rev-vdW-DF2 gives SiF2I adsorbed on Mo/Si-terminated tetragonal MoSi2(110) (remark: this method missed its lab check) a ΔE_form (ref. HF(g), SiH4(g), HI(g), H2(g)) of -5.14 eV.